Simulation summary

Sc3In2GaN6 in P-3m1, No. 164, neutral O interstitial defect, 36-atom cell | r2SCAN | maximum host-atom displacement: 0.763 angstrom
ZrPd5As in P4/mmm, No. 123, neutral As antisite on the Pd site (12-fold site), 28-atom cell, from the pure elements | r2SCAN | formation energy E_f: 1.4 eV
In2Al2PSb3 in P1, No. 1, Ge on the Sb site (site 2 of 3), 1 in 12 | PET-OMat-S (machine-learned potential) | substitution energy: 0.6 eV
Ca2SnO4 in Pbam, No. 55, Sc on the Sn site, 1 in 4 | DD-RSH-CAM | computed max. energy gap near EF: 3.689 eV | computed occupied-unoccupied gap: 1.991 eV | net μ_spin per cell: 1 μ_B | maximum spin magnetic moment on a single atom: 0.464 μ_B; vs observed: undoped Ca2SnO4 (Pbam): band gap 5.05 eV
A15 V3Ge in Pm-3n, No. 223, Re on the vanadium site, 1 in 24 | PBEsol | substitution energy: -0.3 eV
Sr2TeSeV4O16 in C2/m, No. 12 | r2SCAN+rVV10 | electron effective mass m*: 1.15 mₑ
BaLa2Co in P-3m1, No. 164, (10-10) surface, 10.5 Å film | TASK | E_vac − EF: 1.8 eV
RuRh2 in P-3m1, No. 164, neutral H interstitial defect, 27-atom cell, Ru-rich | PBEsol | formation energy E_f: 0.0 eV
Ti3Pt5Ag4 in Cm, No. 8 | PET-OMat-S (machine-learned potential) | polycrystalline transverse sound velocity: 1.540 km s⁻¹ | ΘD (elastic): 203.0 K
Ti6PtGe2 in P-62m, No. 189 | PBEsol (remark: without LO-TO splitting) | highest-frequency Γ mode without LO–TO splitting: 304 cm-1
ZrTeS4, two-dimensional crystal | r2SCAN | lattice parameter a: 3.742 angstrom | cell parameter along the b axis: 6.591 angstrom | thickness d from the bottommost to the topmost atom: 2.943 angstrom
Ti3Mo2Pt in P4/mmm, No. 123, neutral H interstitial defect, 24-atom cell | r2SCAN+D3(BJ)-ATM | mean density of states in a window of roughly ±0.4 eV centred on EF: 0.856 states/eV per atom
CdSn3Zn2O6 in Pm, No. 6, neutral interstitial Cd, 24-atom cell | HSE06+D3 | maximum host-atom displacement: 1.195 angstrom
beta-RbCrCl3 in C2/m, No. 12, (100) surface, 12.0 Å film | PBEsol+DMFT (remark: not the ground state) | computed band-gap energy: 2.1 eV
Sc4Pd2NiZn in R-3m, No. 166, (11-20) surface, 11.5 Å film | HSE03 | E_vac − EF: 3.5 eV
Sc6RuCo in I4/mmm, No. 139, (100) surface, 6.7 Å film | HSE06 | net magnetization: 0.2 Bohr magnetons per atom